Computed values

SrI₂ [Pnma, orthorhombic]
functional: r²SCAN
magnetic moment per atom: 0.00 μB/atom

Hf₅TaOs₄ [P4/mmm, tetragonal]
functional: r²SCAN
magnetic moment per atom: 0.00 μB/atom

Rb₃HTe [Pm-3m, cubic]
functional: r2SCAN+rVV10
magnetic moment per atom: 0.00 μB/atom

Ag₂MgSnSe₄ [P-42m, tetragonal]
functional: r²SCAN
magnetic moment per atom: 0.00 μB/atom

Hf₃MoN₄ [Pm-3m, cubic]
functional: r²SCAN
magnetic moment per atom: 0.20 μB/atom

Cu₃MgFe₂O₈ [R-3m, rhombohedral]
functional: r2SCAN+U
magnetic moment per atom: 0.36 μB/atom

K₃Ag₃Bi₂ [R-3m, rhombohedral]
functional: r2SCAN+rVV10
magnetic moment per atom: 0.00 μB/atom

LiPbCl₃ [Cmcm, orthorhombic]
functional: r²SCAN
magnetic moment per atom: 0.00 μB/atom

ZnO [F-43m]
functional: HSE
magnetic moment per atom: 0.00 μB/atom
observed: ZnO (P63mc): saturation moment per atom = 0.0045 μB (298 K, defect-induced, 480 nm sputtered oxygen-tuned film; thicker films diamagnetic, SQUID magnetometry)

MgTi2O4 [P41212]
functional: r²SCAN
magnetic moment per atom: 0.00 μB/atom

Fe₂Co₃ [I4/mmm, tetragonal]
functional: OFR2
magnetic moment per atom: 2.13 μB/atom

K₂MnO₄ [Pnma, orthorhombic]
functional: r2SCAN+U
remark: the magnetic order is undecided
magnetic moment per atom: 0.14 μB/atom